Calculated properties

r²SCAN with semicore states run on amorphous Ga-Zn-O with Ga:Zn = 1:2, Zn atom (bonded to 4 O at 1.93 to 2.02 Å), defect-free quenched configuration #3 (remark: such values missed their lab check; a learned potential made the glass) finished: ⁶⁷Zn C_Q = 26.2 MHz
HSE06 (relaxed in HSE06) run on V_O+H complex in a-InNbO with In:Nb = 5:1, EF = EC, with ½O₂ and ½H₂ as reference states (remark: a learned potential made the glass; not checked against measurements; single trapped electrons weren't searched, and may be lower in hybrids) finished: formation energy standard deviation among defect sites, charge +1 = 0.20 eV
PW6B95-D3(BJ)//ωB97X-D3(BJ) run on pre-reaction complex of the gas-phase ligand exchange HfHCl₃ + AlH₃ → HfH₂Cl₂ + AlH₂Cl, S = 0 (remark: not checked against measurements) finished: enthalpy relative to the separated reactants at 298 K = -162.4 kJ mol⁻¹
PBEsol ΔSCF on r²SCAN+rVV10 geometries run on OH-terminated m-HfO₂(001) (7.6 bridging OH nm⁻²), surface Hf atom (bonded to 6 O, and to As of the adsorbate; 1.1 Å below the adsorbate-free surface's top heavy atom) beside intact adsorbed AsH3, surface coverage 0.95 nm⁻² (remark: its lab check passed, but had no case like this; less sure for a transition metal in a compound) finished: Hf 4f7/2 CLS relative to the substrate component = -0.03 eV
binary-encounter-Bethe (BEB) theory on G0W0 levels//ωB97X-D3(BJ) run on gaseous InMeI2, name: diiodo(methyl)indium (remark: not checked against measurements) finished: energy of the electron-impact ionisation cross-section maximum = 59 eV
DFT (r2SCAN) run on amorphous 10:1:1 indium-gallium-zinc oxide, In atom (with a share of the trapped electrons; neighbours O at 2.14, 2.14, 2.17 and 2.20 Å; nearest metal Ga at 2.76 Å; 1.41 Å from the defect) at an O vacancy (charge 0; the missing O was bonded to 2 In, 1 Ga and 1 Zn; nearest metals In at 1.4 Å, Ga at 1.7 Å, In at 2.5 Å, Zn at 2.6 Å and In at 3.5 Å) (remark: such values missed their lab check, which had only other elements; a learned potential made the glass; the sign means little, as η is near 1) finished: ¹¹⁵In quadrupole coupling C_Q (eQV_zz/h) = -63 MHz, quadrupole asymmetry parameter η = 0.62
LAK on r²SCAN geometries run on amorphous 1:4:1 indium-gallium-zinc oxide, Zn atom (bonded to 5 O; 2.66 Å from the defect) at an O vacancy holding two H (charge +2; as one H on metal and a hydroxyl; the missing O was bonded to 3 Ga and 1 Zn; nearest metals Ga at 1.8 Å, Ga at 2.0 Å, Ga at 2.4 Å, Zn at 2.7 Å and Ga at 3.5 Å) (remark: such values missed their lab check; a learned potential made the glass) finished: ⁶⁷Zn C_Q = -28.9 MHz
HSE06 on r²SCAN geometries run on amorphous Ga2O3, O atom (bonded to 3 Ga; 3.61 Å from the defect) at interstitial H (charge +1; as a hydroxyl; nearest metals Ga at 2.4 Å, Ga at 2.7 Å, Ga at 3.1 Å, Ga at 3.3 Å and Ga at 3.3 Å) (remark: such values missed their lab check; a learned potential made the glass) finished: C_Q(¹⁷O) = 6.39 MHz
DFT (r2SCAN) run on AlSc (Pm-3m), vanadium diffusion by exchange with a vacancy, at an Al lattice site with a paired Al vacancy, rich limits bounded by the pure elements or by spontaneously forming vacancies, no competing compounds included (remark: this method missed its lab check; the whole cell distorts, so it may depend on the cell's size; an upper bound; diffusion in real samples may be far faster) finished: activation energy of diffusion with equilibrium vacancies, Sc-rich = 3.43 eV, activation energy of diffusion with equilibrium vacancies, Al-rich = 4.42 eV
rev-vdW-DF2 run on SiH₃N(CH₃)₂(ads) → SiH₂N(CH₃)₂(ads) + H(ads) on Si-terminated TaSi₂(10-12), CH₃-precovered at 7.9 nm⁻², A = 1.53 nm² (remark: this method missed its lab check on clean surfaces' barriers; the surface itself rearranges; an adsorbed state may be short-lived; it may split as it lands; the layer has a lower arrangement that the search missed) finished: ETS − EIS, with the adsorbed reactant as initial state = 0.83 eV
RPBE run on HBr on the bare TaC(100) surface, coverage 0.78 per nm², reacted: split into Br (on Ta) and H (on Ta), 1 Br-H bond opened finished: d_min(Br_ads-Ta_surf) = 2.61 Å
rev-vdW-DF2 run on CH₃(ad) on a Ru(10-15) slab preloaded with 1.8 acac ligands per nm², 1.69 nm² cell, acac: acetylacetonate finished: q_ads (Bader) = -0.27 e, Δφ on adsorption = 0.32 eV, ω_max of the adsorbate (harmonic) = 2988 cm^-1
r²SCAN+rVV10 run on dicobalt hexacarbonyl tert-butylacetylene adsorbed on GaN(0001), with OH on three in four of the top Ga atoms and H2O on the rest, coverage 0.95 per nm², intact (remark: not checked against measurements; the slab has an unscreened polarization field; the surface is metastable, as it has a lower form) finished: binding energy to the surface (negative if bound) = -0.97 eV
r²SCAN+rVV10 run on initially clean Nb(110) after adsorption of 1.1 F atoms per nm², reaction 1/2 F2(g) → F(surface), cell area 0.92 nm² (remark: this method missed its lab check) finished: mean ΔE_rxn from zero up to this coverage = -5.07 eV
DFT (r2SCAN) run on interstitial-type O defect near the interface of an orthorhombic HfO₂(100) layer on non-crystalline SiO₂, 5.6 Å into the orthorhombic HfO2 from interface 2, bonded to 3 Hf + 1 O at charge 0, bonded to 3 Hf at charge -2 (remark: one site in one model; the same calculation in HSE06 missed its lab check) finished: effective U for charge state -1 = -0.71 eV
RPBE//r²SCAN+rVV10 run on RuAl(110) with 9.0 F per nm² on its terrace, etch step *RuF3 + *F → RuF4(g) (the Ru is an adatom, and takes F from the terrace), cell area 1.00 nm² (remark: not checked against measurements; includes a rearrangement of the surface; its electronic state is in doubt; other bonds change too; r2SCAN+rVV10's magnetism here may be an artefact; the open-shell product is less sure) finished: desorption energy of the gaseous reaction product = 2.22 eV